[GGA-PBE] NiCoHfSi2 in C2, #5 (remark: doubtful: it includes the strain energy of another functional's geometry): formation energy = -0.73 eV per atom
[GGA-PBEsol] AlGaAs2 in P-4m2, #115, biaxial ε∥ = -3%, (001) plane: lowest optical phonon at the zone centre (negative if imaginary) = 66.01 cm⁻¹
[SevenNet-l3i5+D3(BJ) (machine-learned potential)] TiSi4C5 in R3m: lowest optical phonon at the zone centre (negative if imaginary) = 67.96 cm⁻¹
[PBE+U] Al10Au2Eu in Cmcm, #63: volume = 18.2 Å³ per atom
[mBJ] MoWO4 in P-6m2, #187: electron effective mass = 0.67 electron masses
[MACE-MPA-0 (machine-learned potential)] CdLi2SiTe4 in I-4, #82: shear modulus (Hill average) = 10.29 GPa, Young's modulus (Hill average) = 27.04 GPa, elastic constant C11 = 34.59 GPa, elastic constant C12 = 16.44 GPa, elastic constant C13 = 21.05 GPa, elastic constant C33 = 32.18 GPa
[GGA-PBEsol] Zr2AlC MAX phase in P63/mmc: volume = 17.0 Å³ per atom
[GGA-PBEsol] TiSiCSn in P3m1, #156: density of states within about 0.2 eV of the Fermi level = 0.802 states/eV per atom, mean Fermi velocity = 1.827 10⁵ m/s, largest spin moment on one atom = 0.000 μB